Calculated properties

* wurtzite AlN in P63mc, Hf on Al's site next to Hf on Al's site, charge 0, spin 1, about Cs symmetry, nucleus: N with 2 Al at 1.80 to 1.85 Å and 2 Hf at 2.06 Å, 2.06 Å from the atom with the most spin: hybrid DFT (HSE06) (remark: the ground state is unsure) isotropic ¹⁴N hyperfine coupling a 0.54 MHz, axial ¹⁴N hyperfine coupling b (A∥ = a + 2b) 1.13 MHz, quadrupole coupling eQVzz/h of ¹⁴N 0.56 MHz, field-gradient asymmetry η 0.37, net spin on the atom (in its Voronoi cell) 0.120 electrons, net s spin on the atom (in its PAW sphere) 0.001 electrons
* h-BN in P6_3/mmc, nearest-neighbor Si_B–V_B pair, at the measured lattice, charge -1, spin 1/2, about C1 symmetry, nucleus: N with 2 B at 1.40 Å, with the most spin: hybrid DFT (HSE06) isotropic ¹⁴N hyperfine coupling a 104 MHz, axial ¹⁴N hyperfine coupling b (A∥ = a + 2b) 30.6 MHz, quadrupole coupling eQVzz/h of ¹⁴N 2.33 MHz, field-gradient asymmetry η 0.05, net spin on the atom (in its Voronoi cell) 0.623 electrons, net s spin on the atom (in its PAW sphere) 0.044 electrons